compound	symmetry	case	theory	remark	smallest-magnitude principal component of A(²⁷Al) [MHz]	intermediate-magnitude principal component of A(²⁷Al) [MHz]	²⁷Al principal hyperfine constant A_ii (largest in magnitude) [MHz]
wurtzite aluminium nitride	P63mc	(Li_Al–Li_Al) defect complex, charge -1, spin 1/2, about C1 symmetry, nucleus: Al with 4 N at 1.86 to 1.95 Å, 1.95 Å from the atom with the most spin	DFT-HSE06	the ground state is unsure; the isotropic part lacks core polarization	-5.12	-9.73	-10.9